* WMoO6 (Pm), sheet, 1 layer: DFT (LDA) (remark: doubtful) E_vac − E_VBM 8.47 eV
* wolframite TaInO4, (010) surface, film thickness 11.6 Å: DFT (r2SCAN) E_vac − E_VBM 7.29 eV